crystal & space group & method & total magnetic moment per atom [μB per atom] \\
\hline
PbTi4S8 & R-3m & r2SCAN meta-GGA & 0.1 \\
C18H20CuN2O4 & P-1 & r²SCAN+rVV10 & 0.0 \\
CeEuCo2Ge2C & Cm & r2SCAN meta-GGA & 0.0 \\
AmZnSbO & P4/nmm & r2SCAN meta-GGA & 1.5 \\
Ba2BiMgO6 & Fm-3m & r2SCAN meta-GGA & 0.1 \\
MnRuRh4 & P4/mmm & r2SCAN meta-GGA & 0.0 \\
Ni5As & C2/m & r2SCAN meta-GGA & 0.0 \\
Sc8InGa2 & Immm & r2SCAN meta-GGA & 0.0 \\
V3Ni7 & C2/m & r2SCAN meta-GGA & 0.3 \\
Ba3Pt2 & R-3c & r2SCAN meta-GGA & 0.0 \\
Fr2Np(AsO4)2 & I41/amd & r²SCAN+U & 0.2 \\
Rb2WI2Cl4 & I4/mmm & r²SCAN+U+rVV10 & 0.0 \\
Cu2RhTeO6 & P-1 & r²SCAN+U & 0.1 \\
NbV2Ga2 & C2/m & r2SCAN meta-GGA & 0.0 \\
TlMnUS3 & Cmcm & r2SCAN meta-GGA & 0.0 \\
Fe7GaN2 & Fm-3m & r2SCAN meta-GGA & 1.8 \\